Calculations on Ag3Pd3Sn2 in R3m, rhombohedral (+4.5% shear strain between [0001] and [1-100]) with PBEsol yield a N(E) within ~0.2 eV of EF of 0.323 states/eV per atom, a strain energy of 2.525 meV atom⁻¹ and a shear stress σs of 1.064 GPa.
With r2SCAN, we obtain for ScInCS in P2/m, monoclinic (+0.5% uniaxial strain along [001]) a N(E) within ~0.2 eV of EF of 0.117 states/eV per atom, a strain energy of 0.250 meV atom⁻¹ and a tension-positive uniaxial stress of 0.903 GPa.
Calculations on TiVIr6 in P-6m2 with r2SCAN+D3(BJ) yield a N(E) within ~0.2 eV of EF of 0.520 states/eV per atom.
With rev-vdW-DF2+SOC, we obtain for CoAu5 in P4/mmm, tetragonal (-0.75% biaxial strain in the (001) plane) a N(E) within ~0.2 eV of EF of 0.710 states/eV per atom, a largest on-site spin moment of 1.725 Bohr magnetons and a maximum on-site orbital magnetic moment (absolute value) of 0.063 Bohr magnetons.
With MN15-L, we obtain for Ba2RhPdSn4 in Amm2, orthorhombic (remark: doubtful: the k-mesh, or the interpolation on it, may be too coarse) a N(E) within ~0.2 eV of EF of 0.455 states/eV per atom.
With r2SCAN, we obtain for La2Ni3Pd4 in Fmmm, orthorhombic (on the lattice of La2Pt3Pd4) a N(E) within ~0.2 eV of EF of 0.896 states/eV per atom.
Calculations on Zr3AlC in Pm-3m with LAK yield a N(E) within ~0.2 eV of EF of 0.404 states/eV per atom.
With LDA, we obtain for In2Ga2STe5 in Cm, monoclinic a N(E) within ~0.2 eV of EF of 0.089 states/eV per atom.
With rev-vdW-DF2, we obtain for ZrPt2Se4Te2 in Cm a N(E) within ~0.2 eV of EF of 0.249 states/eV per atom.
With r2SCAN, we obtain for InB2N2Sb in P3m1, trigonal a N(E) within ~0.2 eV of EF of 0.141 states/eV per atom.
Calculations on Mg6AgGa2 in P-62m, hexagonal with MS1 yield a N(E) within ~0.2 eV of EF of 0.374 states/eV per atom.
With AM05, we obtain for TaMoSi3C5 in P3m1 (remark: doubtful: the average over energy may be far from the value at the Fermi level itself, and can even change the other way) a N(E) within ~0.2 eV of EF of 0.315 states/eV per atom.
With MS0, we obtain for Ca2FeN2 in C2/m (remark: not the ground state; doubtful: the average over energy may be far from the value at the Fermi level itself, and can even change the other way) a N(E) within ~0.2 eV of EF of 0.114 states/eV per atom.
Calculations on Mn4GaSn3 in R3, rhombohedral with PBEsol yield a N(E) within ~0.2 eV of EF of 0.603 states/eV per atom, a spin polarization ratio near the Fermi energy of -57.85 % and a largest on-site spin moment of 2.444 Bohr magnetons.
With HSE06, we obtain for TmNiGe in P63/mmc, hexagonal (on the lattice of TmAuGe) a N(E) within ~0.2 eV of EF of 0.503 states/eV per atom, a spin polarization ratio near the Fermi energy of -2.71 % and a largest on-site spin moment of 1.985 Bohr magnetons.
Calculations on TaPt3 in Pm-3m, cubic (+2% biaxial strain in the (110) plane, other dimensions held) with LAK yield a N(E) within ~0.2 eV of EF of 1.210 states/eV per atom and an average electron speed at the Fermi level of 2.534 10⁵ m/s.
Calculations on LaY4 in R-3m, rhombohedral with PBEsol yield a N(E) within ~0.2 eV of EF of 1.433 states/eV per atom, a polycrystalline shear modulus in the Voigt-Reuss-Hill approximation of 24.19 GPa, an E_VRH of 60.20 GPa, a C11 of 77.96 GPa, a C12 of 22.12 GPa and a C13 of 18.02 GPa.
Calculations on Nb4GaC2Sb in P-6m2, hexagonal (at 3 GPa) with PBEsol yield a N(E) within ~0.2 eV of EF of 0.361 states/eV per atom.
Calculations on Hg2C in Fm-3m, cubic with LAK yield a N(E) within ~0.2 eV of EF of 0.361 states/eV per atom and an average electron speed at the Fermi level of 4.726 10⁵ m/s.
With WC, we obtain for CrReO6 in P4/mmm, tetragonal a N(E) within ~0.2 eV of EF of 0.289 states/eV per atom.
With PBEsol, we obtain for TaNbRh6 in P4/mmm a N(E) within ~0.2 eV of EF of 0.530 states/eV per atom.
Calculations on Ta4FeIr3 in I4/mmm with r2SCAN yield a N(E) within ~0.2 eV of EF of 0.851 states/eV per atom, a polycrystalline shear modulus in the Voigt-Reuss-Hill approximation of 81.46 GPa, an E_VRH of 222.8 GPa, a C11 of 336.4 GPa, a C12 of 261.9 GPa and a C13 of 220.7 GPa.
Calculations on TiTa2C in Cmmm, orthorhombic with SCAN yield a N(E) within ~0.2 eV of EF of 0.587 states/eV per atom and an average electron speed at the Fermi level of 3.330 10⁵ m/s.
With LDA, we obtain for PtPdAuGa in P4mm a N(E) within ~0.2 eV of EF of 0.291 states/eV per atom and an average electron speed at the Fermi level of 8.377 10⁵ m/s.